otherwise H-terminated 4H-SiC(000-1) with bilayer steps, reaction SiH3* + H* → SiH2* + H2(g) (elimination from an adsorbed fragment; the group's H leaves with the other site's H) at two neighbouring atoms of a step's edge (Si-SiH3 and Si-H), in-plane supercell area 2.62 nm² by RPBE//r2SCAN+rVV10 (remark: not checked against measurements) -> Ea 2.99 eV, Ea,rev (from adsorbed products) 1.82 eV
Si0.5Ge0.5(100)-(2×1), with one F on each dimer atom, etch step F(g) → F (on the site's own Si), with the surface's Ge-Si (the named bond) parted (the first reaction of F• near the Si-Ge back bond of (*Ge)2SiF2; once the site has reacted with 1 F2), at a site where one Si atom starts bonded to F at 1.58, F at 1.59, Ge at 2.37, Ge at 2.37 Å, 1.22 nm² cell by r2SCAN+rVV10 (remark: this method missed its lab check on barriers; another bond may react more easily; no saddle was found; one random arrangement of the alloy; semilocal DFT tends to lower or remove radicals' barriers) -> activation barrier from the start of the path 0.00 eV
bare α-MoO3(010), ligand transfer O* + CF4 → O-CF3* + F*, which hands F to a top Mo atom (originally bonded to 6 O), 1.29 nm² cell by RPBE//r2SCAN+rVV10 (remark: not checked against measurements; the slab may be too thin) -> activation energy from the adsorbed state 3.35 eV, apparent activation barrier relative to the separated reactants 3.64 eV, Eb,rev 2.32 eV, effective barrier, defined as the largest rise from any state to a later state 3.64 eV
OH-covered a-SiO₂ with 4.1 OH nm⁻², reaction O-H* + SiH3(NEt2) → O-SiH3* + HNEt2 (first ligand exchange), in-plane supercell area 1.45 nm² by r2SCAN+rVV10 (remark: this method missed its lab check on barriers; one patch of a glass that a learned potential made) -> activation barrier relative to an intermediate 0.22 eV, relative energy of the transition state (zero = separated reactants) -0.90 eV, Ea,rev (from adsorbed products) 0.34 eV, energetic span δE, max(Ej − Ei) with state j after state i, desorption included 0.56 eV
Ge(001)-(2×1):Cl surface, apart from the reacting sites, reaction SiH4(g) → SiH3* + H* (dissociative adsorption) at the two atoms of one dimer (bare Ge and bare Ge), in-plane supercell area 2.56 nm² by HSE06-D3(BJ)//r2SCAN+rVV10 with a ωB97M-V cluster correction (remark: r2SCAN+rVV10 missed its lab check on barriers; the adsorbed state is at another site) -> activation energy from the adsorbed state 0.95 eV, energetic span of the reaction path (largest rise from any state to a later one) 0.95 eV
H-covered Si(001)-2×1, strained by +3.0% in its plane, reaction H* + H* → H2(g) (recombinative desorption; both atoms leave one Si atom) with both atoms from the first of two neighbouring top atoms that aren't dimerised (SiH-H and SiH-H), 2.51 nm² cell by ωB97M-V//r2SCAN+rVV10 with a CCSD(T) cluster correction (remark: r2SCAN+rVV10 missed its lab check on barriers; the saddle may be that of another motion) -> Ea 2.11 eV, Ea,rev (from adsorbed products) 0.00 eV
clean Cu(100), reaction aniline → C6H6N* + H* (by C-H scission), in-plane cell area 1.01 nm² by rev-vdW-DF2//r2SCAN+rVV10 (remark: r2SCAN+rVV10 missed its lab check on barriers) -> activation barrier from the adsorbed state 1.31 eV, ΔETS (vs. separated reactants) 0.38 eV
clean Ge(001)-2×1, reaction Si2H6(g) → Si2H5* + H* (dissociative adsorption; Si2H5 goes to the Ge atom and H to the Ga atom) at the two atoms of one dimer (bare Ge and bare Ga), 2.56 nm² cell by r2SCAN+rVV10 (remark: this method missed its lab check on barriers) -> activation energy from the adsorbed state 0.68 eV, relative energy of the transition state (zero = separated reactants) 0.12 eV, energy barrier of the reverse step 1.31 eV, energetic span of the reaction path (largest rise from any state to a later one) 0.68 eV
Ru(0001) bearing 4.0 terrace F per nm², etch step *RuO + *F → RuOF(g) (the Ru is an adatom, and takes F from the terrace), 1.01 nm² slab cell by r2SCAN+rVV10 (remark: not checked against measurements; a higher saddle may lie on the way; a structure isn't fully relaxed) -> Ea 0.59 eV, reverse activation barrier relative to the adsorbed products 0.59 eV
amorphous Si₃N₄ with 4.3 NH₂ and 4.3 NH per 100 Å² of surface, reaction N-H* + SiMe2(NMe2)2 → N-SiMe2(NMe2)* + HNMe2 (SiMe2(NMe2)2 = bis(dimethylamino)dimethylsilane), in-plane cell area 1.16 nm² by optB88-vdW//r2SCAN+rVV10 (remark: r2SCAN+rVV10 missed its lab check on barriers; its edge-sharing tetrahedra may be unusually reactive; one patch of a glass that a learned potential made; the slab has a lower form) -> activation barrier from the adsorbed state 1.43 eV, ΔETS (vs. separated reactants) 0.50 eV
clean Ir(111), reaction aniline → C6H6N* + H* (by C-H scission), in-plane cell area 1.02 nm² by rev-vdW-DF2//r2SCAN+rVV10 (remark: r2SCAN+rVV10 missed its lab check on barriers) -> activation barrier from the adsorbed state 1.31 eV, ΔETS (vs. separated reactants) -1.10 eV
bare NiAl(110) surface, etch step Cl2(g) → 2 Cl (each on 1 Al and 2 Ni) (Cl2 breaking its Cl-Cl bond), 0.92 nm² slab cell by r2SCAN+rVV10 (remark: not checked against measurements; no saddle was found) -> activation barrier from the start of the path 0.00 eV
hydroxylated m-HfO₂(-111), OH_t = 2.3 nm⁻² and OH_br = 2.3 nm⁻² (t = terminal, br = bridging), reaction O-Hf(C5H5)(NMe2)2* + H2O → O-Hf(C5H5)(NMe2)(OH)* + HNMe2 (co-reactant's ligand exchange; following O-H* + HfCp(NMe2)3 → O-Hf(C5H5)(NMe2)2* + HNMe2; the grafted Hf is bonded to two O of the surface), in-plane supercell area 1.31 nm² by RPBE//r2SCAN+rVV10 (remark: r2SCAN+rVV10 missed its lab check on barriers; a higher saddle may lie on the way; the barrier may be largely the molecule's release from another site) -> activation energy from the adsorbed state 1.95 eV, relative energy of the transition state (zero = separated reactants) 1.35 eV, Ea,rev (from adsorbed products) 0.97 eV
hydroxylated monoclinic ZrO2(-111), with 4.5 bridging OH per nm², reaction O-Zr(NMe2)3* → O-Zr(NMe2)(NMeCH2)* + HNMe2 (hydrogen transfer between ligands; following O-H* + Zr(NMe2)4 → O-Zr(NMe2)3* + HNMe2; the grafted Zr is bonded to two O of the surface), 1.33 nm² cell by ωB97M-V//r2SCAN+rVV10 (remark: not checked against measurements) -> Ea 1.77 eV, Ea,rev (from adsorbed products) 0.80 eV, energetic span δE, max(Ej − Ei) with state j after state i, desorption included 2.25 eV
clean Si(001)-2×1, strained by −1.5% in its plane, reaction In (adatom) + Si (top layer) → In (top layer) + Si (adatom) (an adatom's exchange into the top layer), 2.29 nm² cell by r2SCAN+rVV10 (remark: not checked against measurements) -> Ea 1.76 eV, energy barrier of the reverse step 0.79 eV
hydroxylated α-Al₂O₃(0001) with 15.3 bridging OH/nm², reaction O-H* + AlCl3 → O-AlCl2* + HCl (first ligand exchange), in-plane supercell area 1.37 nm² by RPBE//r2SCAN+rVV10 (remark: r2SCAN+rVV10 missed its lab check on barriers) -> activation energy from the adsorbed state 1.05 eV, relative energy of the transition state (zero = separated reactants) -0.33 eV, Ea,rev (from adsorbed products) 0.61 eV, energetic span δE, max(Ej − Ei) with state j after state i, desorption included 1.05 eV
AlN(0001) surface terminated by NH₂ on three quarters of the top Al and by NH₃ on the remaining quarter, reaction N-H* + Hf(MeCp)2Me(OMe) → N-Hf(MeCp)2Me* + MeOH (with that N pulled off the surface, so that the unit has no bond to the surface; Hf(MeCp)2Me(OMe) = methoxo(methyl)bis(methylcyclopentadienyl)hafnium), in-plane cell area 1.00 nm² by ωB97M-V//r2SCAN+rVV10 (remark: r2SCAN+rVV10 missed its lab check on barriers; a higher saddle may lie on the way; the polar slab has an unscreened field) -> activation barrier from the adsorbed state 2.48 eV, ΔETS (vs. separated reactants) 1.55 eV
amorphous TiO₂ film surface with an areal OH density of 4.1/nm², reaction O-H* + Ru(cymene)(chd) → O-Ru(cymene)(chd·H)* (Ru(cymene)(chd) = (1,3-cyclohexadiene)(p-cymene)ruthenium), in-plane cell area 1.46 nm² by rev-vdW-DF2//r2SCAN+rVV10 (remark: r2SCAN+rVV10 missed its lab check on barriers; a lower path may exist; one patch of a glass that a learned potential made) -> activation barrier from the adsorbed state 0.45 eV, ΔETS (vs. separated reactants) -0.69 eV